| formula | case | theory | remark | result |
|---|---|---|---|---|
| AgO⁺ → Ag⁺ + O in the gas phase | - | ωB97M-V//ωB97X-D3(BJ) | not checked against measurements | ΔE of dissociation at 0 K 0.55 eV |
| clean RuAl(110) | surface Ru atom (bonded to 6 Al and 4 Ru, and to O of the adsorbate; level with the adsorbate-free surface's top heavy atom) beside intact adsorbed EtCOOH, coverage 1.00 per nm² | PBEsol ΔSCF on r²SCAN+rVV10 geometries | its lab check passed, but had no case like this | XPS chemical shift of Ru 3d5/2 from the substrate component 0.02 eV |
| the second intermediate in the aqueous cleavage of the Si-N bond of Si(OPO(OH)2)(OH)2-NHSiH3 (a cluster model of nitride in phosphoric acid) by water | 3 further explicit waters, in pure water, associative path; at this point: adduct | ωB97M-V/SMD//B3LYP-D4 | - | Si–N(leaving group) Wiberg bond index 0.41; intrinsic atomic orbital partial charge on the central silicon atom 1.85 e; IAO partial charge of the leaving nitrogen atom -0.94 e |
| amorphous 1:3:6 indium-gallium-zinc oxide | In atom (neighbours O at 2.06, 2.14, 2.16, 2.18 and 2.25 Å; nearest metal Zn at 3.04 Å; 5.19 Å from the defect) at an O vacancy holding one H (charge 0; as H on metal; the missing O was bonded to 1 Ga and 3 Zn; nearest metals Zn at 1.6 Å, Zn at 1.7 Å, Zn at 1.8 Å, Zn at 3.5 Å and Zn at 3.5 Å) | DFT (r2SCAN) | not checked against measurements; a learned potential made the glass; this method's Ga and In couplings were 30 to 70% too small in two measured radicals; the isotropic part lacks core polarization; this form is never the stable one in HSE06 | isotropic part of the ¹¹⁵In hyperfine tensor 50.7 MHz; A_min(¹¹⁵In) (hyperfine principal value of smallest magnitude) 48.6 MHz; ¹¹⁵In A-tensor principal value (middle by absolute value) 49.3 MHz; A_max(¹¹⁵In) (hyperfine principal value of largest magnitude) 54.4 MHz |
| bond scission of adsorbed MoOI2 that gives MoI2* and O* on molybdenum (321) | - | rev-vdW-DF2 | the barrier may be far too high, as the path may not begin at the reactant's lowest pose | Mo-O bond length in the transition state (breaking bond) 2.61 Å; magnitude of the imaginary frequency at the transition state in the rigid-slab approximation 128 cm^-1; q_ads(TS), net Bader charge -1.56 e; zero-point energy correction to the forward activation energy -0.02 eV |
| Ir(CH2CHCH2)* + H* → Ir* + CH3CHCH2* on the Si-terminated IrSi(011) surface (lattice parameters b < a < c) | - | harmonic transition-state theory on RPBE//rev-vdW-DF2 | the saddle is only one stage's, and another may be higher; the barrier may be far too high, as the path may not begin at the reactant's lowest pose; DFT didn't follow the whole path | log10 of the forward rate coefficient in s⁻¹ per surface site at 200 °C, for unit coverages of the reactants -5.2; log10 of the forward rate coefficient in s⁻¹ per surface site at 300 °C, for unit coverages of the reactants -2.0; log10 of the forward rate coefficient in s⁻¹ per surface site at 400 °C, for unit coverages of the reactants 0.3; log10 k_b (s⁻¹ per site, unit coverages) at 300 °C 8.3 |
| α-quartz SiO2 | iridium substitutional on silicon (Ir_Si), charge -3, spin 1, about C1 symmetry, nucleus: O with 1 Si at 1.56 Å and 1 Ir at 2.18 Å, 2.18 Å from the atom with the most spin | r²SCAN on HSE06 geometries | the ground state is unsure | eQV_zz/h at the ¹⁷O nucleus -3.77 MHz; local spin population from Voronoi analysis 0.160 electrons |
| HfO2 (amorphous, surface OH: 6.7 nm⁻²) | band of the antisymmetric Hf-O stretch of OH bonded to two Hf (one mode per cell), 1.2 nm² cell | r²SCAN+rVV10 | one small patch, and a learned potential made the glass; less sure, as it couples to atoms that were held | weight of the assigned motion in the band 71 % |
| clean Ru(0001) surface | band of the symmetric Ru-N stretch of N bonded to two C and two Ru (mixed with the motion of the slab's own bonds; one mode per cell) at the reacting site before the step NMe2* + H* → HNMe2 (earlier: HNMe2 dissociates at a bond to H), 1.0 nm² cell | DFT (PBEsol) | not checked against measurements | absolute IR intensity A per cell (E-field perpendicular to the surface) 1.7 km/mol |
| aqueous conversion of [Ce(HO2)(OH)(H2O)5]⁺ (distorted dodecahedral, doublet, ligand bound by 1 O and 1 OH, protonated at coordinated O) to [Ce(HO2)(OH)(H2O)3]⁺ (trigonal prismatic, doublet, ligand bound by 1 O and 1 OH, protonated at coordinated O) | balanced by liquid water; ligand, in any protonation state: peroxide | PBE0-D3(BJ)/SMD//B3LYP-D4 with no outer waters | not checked against measurements | ΔG⦵ at 25 °C -8.2 kJ mol⁻¹ |
| amorphous 1:2:1 indium-gallium-zinc oxide | O atom (bonded to 2 In and 1 Ga at 1.89 to 2.18 Å), defect-free, quenched sample 2 | r²SCAN with semicore states | such values missed their lab check; a learned potential made the glass | ¹⁷O NMR quadrupolar coupling parameter C_Q 6.14 MHz |
| low-density non-crystalline InGaZnO4 (mass density 5.24 g/cm³) | In atom (bonded to 5 O at 2.04 to 2.28 Å), defect-free, quenched sample 2 | r²SCAN with semicore states | such values missed their lab check, which had only other elements; a learned potential made the glass | ¹¹⁵In quadrupolar coupling constant C_Q 152 MHz |